formula, space group, system, method, remark, result
"Cl-terminated Si(100)-(2×1), one Cl per surface dimer atom", -, "SiH3Cl adsorbed, surface cell area 1.18 nm²", HSE06-D3(BJ)//r2SCAN+rVV10, not checked against measurements, molecular adsorption energy (negative if bound) -0.25 eV
α-cristobalite SiO2(101) with 4.9 NH2 per nm², -, "reaction N-H* + SiMe3(NMe2) → N-SiMe3* + HNMe2 (first ligand exchange), 1.63 nm² cell", RPBE//r2SCAN+rVV10, "r2SCAN+rVV10 missed its lab check on barriers; the surface is metastable, as it has a lower form", "activation barrier (from the adsorbed state) 1.50 eV; transition-state energy (relative to the separated reactants) 1.75 eV; reverse barrier (from the adsorbed products) 1.61 eV; overall barrier (largest rise from any state to a later one, desorption included) 1.75 eV"
SiFCH₃ adspecies on the Si-terminated (011) surface of IrSi (cell axes b < a < c), -, -, rev-vdW-DF2, this method missed its lab check, "formation energy (against CH4(g), SiH4(g), HF(g) and H2(g)) -2.55 eV"
Al(CH₃)-covered Ni(111), -, supercell area of 0.85 nm², optB88-vdW//rev-vdW-DF2, not checked against measurements; at best metastable in rev-vdW-DF2; lies above a mixture of thinner and denser layers in rev-vdW-DF2, "mean formation energy per adsorbate (11.8 per nm², against Al(s), CH4(g) and H2(g)) -0.12 eV"
gas-phase dissociative electron attachment e⁻ + SiF2(NEt2) → SiF(NEt2) + F⁻, -, -, CCSD(T)//ωB97X-D3(BJ), not checked against measurements, thermochemical threshold energy at 0 K 1.13 eV
cluster of 2 Au atoms on the clean Ti termination of TiN(111), -, non-reacted adsorption configuration, RPBE, the same calculation in r2SCAN+rVV10 missed its lab check; the program warned about an electronic state; the slab's magnetism may be an artefact, energy of the heaped or upright form less the flat-lying form 2.06 eV
"free-standing HfO₂ slab (parent phase: polar orthorhombic Pca21, orientation: (100), cation layers: 6)", -, "c as the polar axis, 2 surface oxygen exchanged one-for-one for NH on each side per 25 Å² cell", r2SCAN+rVV10, not checked against measurements, "surface energy (mean of both faces, relative to the crystal and free NH3 and H2O at 0 K) 3.34 J/m2; energy relative to the bulk monoclinic (P21/c) phase and free NH3 and H2O at 0 K 922.3 meV per cation; energy of the crystal that it was cut from relative to the bulk monoclinic (P21/c) phase 44.8 meV per cation; energy change from the bare film (per O replaced by NH, taking up NH3 and giving off H2O, negative if favorable) 1.066 eV"
cubic tungsten, Im-3m, "compressive loading in the [100] direction, uniaxial stress state", RPBE, not checked against measurements, ideal compressive strength (first peak of the true stress) 44.7 GPa; engineering compressive strain at the peak stress 10.9 %
melt-quenched amorphous InGaZnO₄ (quench rate 3 K/ps), -, "In atom (neighbours O at 2.05, 2.09, 2.13 and 2.26 Å; nearest metal Ga at 3.19 Å; 2.76 Å from the defect) at an O vacancy (charge +2; the missing O was bonded to 1 In and 2 Ga; nearest metals Ga at 2.4 Å, Zn at 2.7 Å, Ga at 2.7 Å, In at 2.8 Å and Zn at 2.8 Å)", LAK ΔSCF on r2SCAN geometries, "not checked against measurements; a learned potential made the glass; without the cell's charged background, about 0.2 eV higher per unit of positive charge", core-level In 3d binding-energy shift (relative to its element's mean in the defect-free film) 0.96 eV
gaseous tris(dimethylamido)(methyl)tin (SnMe(NMe2)3), -, "Sn atom (bonded to 3 N and C), isolated molecule", RPBE ΔSCF on r2SCAN+rVV10 geometries, -, core-level Sn 3d5/2 binding-energy shift (relative to Sn bonded to 4 C in gaseous SnMe4) 0.20 eV
N_O in amorphous In-Ga-Zn-O (In:Ga:Zn = 3:1:2), -, "at the position of a host O atom formerly bound to In (2.08 Å), In (2.09 Å) and In (2.12 Å)", HSE06 (relaxed in HSE06), "a learned potential made the glass; not checked against measurements, and a related check on crystals missed; one site in one model", effective correlation energy U 0.65 eV
polar dissociation of an isolated SiH₂FI molecule to SiH₂F⁺ and I⁻ by electron impact, -, -, ωB97M-V//ωB97X-D3(BJ), not checked against measurements, thermochemical threshold energy at 0 K 8.30 eV
"GaEt3 adsorbed on Mo(110), with half a layer of O in threefold hollows (2×1)", -, molecularly adsorbed at 0.89 per nm², rev-vdW-DF2, "not checked against measurements; at best metastable, as a reacted form is lower in r2SCAN+rVV10", adsorption energy (negative if bound) -1.06 eV
cyclo[CCCH(O)CHCHCH](ads) → CHCHCHCCCHO(ads) on Ir(211), -, -, r2SCAN+rVV10//rev-vdW-DF2, the same calculation in rev-vdW-DF2 missed its lab check, activation barrier from the adsorbed reactant 0.88 eV
"first intermediate in the aqueous cleavage of the Sn-O bond of Sn(OH)3-OGa(OH)2(H2O) (a cluster model of an oxide of In, Ga, Zn or Sn, such as IGZO or ITO) by oxalic acid", -, "3 further explicit waters, etchant at 1 mol/L, a path on which the metal first binds the new group; at this point: with the bond whole and a new group other than water on the metal", ωB97M-V/SMD//B3LYP-D4, -, Sn-O Wiberg bond order (bond to the leaving group) 0.42; intrinsic atomic orbital charge on the central Sn 1.97 e; intrinsic atomic orbital charge on the leaving O -0.84 e
gaseous Cu(C8H15N2)2 (C8H15N2 has SMILES CC[N-]C(C)=CC(C)=NC), -, "from the crystal with space group P-1, 4 formula units per primitive cell", rev-vdW-DF2, -, dipole moment 0.14 D; mean Cu-N bond length 1.956 Å
amorphous In-Ga-Zn-O (In:Ga:Zn = 3:2:1), -, "In atom (bonded to 6 O at 2.11 to 2.32 Å), quenched structure 2, no defects", r2SCAN with semicore states, "such values missed their lab check, which had only other elements; a learned potential made the glass", quadrupole coupling C_Q of ¹¹⁵In 235 MHz
adsorbed arsenic atom on freestanding single-layer arsenene (β phase), -, -, dielectric-dependent range-separated hybrid r2SCAN, -, most stable charge with Fermi level in mid gap 0.00 e; highest stable charge 1 e; lowest stable charge -1 e
SiO₂/Si₀.₅Ge₀.₅(001) system with the in-plane lattice parameter fixed to that of Si, -, Si atom (bonded to 3 Si at 2.34 to 2.36 Å and 1 Ge at 2.40 Å; 2.0 Å into the Si0.5Ge0.5 from the interface) in a stack, r2SCAN ΔSCF on HSE06 geometries, atoms' shifts narrowly missed their lab check; one small model of the interface; the alloy is an ordered stand-in; the frozen core made Si's shifts 12% too large in test molecules, core-level Si 2p binding-energy shift (relative to the mean line inside the Si0.5Ge0.5) -0.13 eV
the reaction SiH4* + Cl* → SiH3* + HCl* on Si-terminated CoSi2(111), -, -, harmonic transition-state theory on rev-vdW-DF2, "this method missed its lab check on barriers; only an estimate, as no saddle converged", "log10 of the backward rate constant in s⁻¹ (300 °C, per site at unit coverages) 8.5"
non-crystalline Al₂O₃ with 7.2 F atoms per square nanometre, -, "reaction Al* + 3 F* + Ga(NMe2)3(g) → Al vacancy + AlF2(NMe2)(g) + GaF(NMe2)2(g) at a top Al atom (originally bonded to 2 O and 2 F), 1.11 nm² supercell", HSE06-D3(BJ)//r2SCAN+rVV10, "r2SCAN+rVV10 missed its lab check on which materials etch; one patch of a glass that a learned potential made; the surface is metastable, as it has a lower form", overall reaction energy per atom removed 3.36 eV
bare Ru(0001), -, "pyridine adsorbed, 1.01 nm² cell", optB88-vdW//r2SCAN+rVV10, not checked against measurements, molecular adsorption energy (negative if bound) -2.14 eV
gas-phase dissociative electron attachment e⁻ + ZnEt(iBu) → Zn(iBu) + C2H5⁻, -, -, PBE0-D3(BJ)//ωB97X-D3(BJ), not checked against measurements, thermochemical threshold energy at 0 K 3.08 eV
"Al₀.₆₇Sc₀.₃₃N (wurtzite), B content 4.17% of cation sites", -, "unstressed, one Al₃₀Sc₁₆B₂N₄₈ SQS, uniform polarity inversion across the flat-layer hexagonal state", r2SCAN, -, spontaneous polarization (half the charge switched along c) 109.5 μC/cm²